Task: estimate the r2SCAN result for the (42-1) facet of Gd2MoO6 (C2/c, #15).
Answer: γ_surf 0.83 J/m2

Task: estimate the r2SCAN result for the (01-12) facet of Mg3S2Se (P-3m1, #164).
Answer: γ_surf 0.45 J/m2

Task: estimate the r²SCAN+rVV10 result for the (101) facet of alpha-LiFeO2-type InLiO2.
Answer: γ_surf 1.13 J/m2

Q: What does r2SCAN give for the (01-14) facet of BiHgO3 (R-3c, #167)?
A: The γ_surf is 0.39 J/m2.

Task: estimate the r2SCAN result for the (112) facet of Ni2Si3Zr2 (Cmcm, #63) (no spin).
Answer: γ_surf 1.63 J/m2

Q: What does r2SCAN give for the (001) surface of Pd8Au2Te (C2/m)?
A: The γ_surf is 1.25 J/m2.

Q: What does r²SCAN+rVV10 give for the (100) facet of rocksalt AsY?
A: The γ_surf is 0.90 J/m2.

Task: estimate the r²SCAN+rVV10 result for the (010) facet of Ca35N12TaTe18 (P1, #1) (remark: may be polar).
Answer: γ_surf 0.85 J/m2